Simulation summary

- amorphous InGaZnO4, O atom (bonded to 2 In and 1 Ga at 1.85 to 2.10 Å), defect-free, quenched sample 2: r2SCAN (remark: such values missed their lab check; a learned potential made the glass) oxygen-17 quadrupolar coupling C_Q 5.45 MHz, EFG asymmetry parameter η 0.18